1. amorphous Ta<sub>2</sub>O<sub>5</sub> surface with an OH density of 4.7 nm⁻², reaction MoOCl4 → MoOCl3* + Cl* (with one of the surface's O pulled off it and onto the Mo), slab cell with a surface area of 1.27 nm²: r2SCAN+rVV10 (remark: not checked against measurements; one patch of a glass that a learned potential made; other bonds change too; the slab has a lower form) reaction energy with the products still adsorbed, referenced to the separated reactants -1.87 eV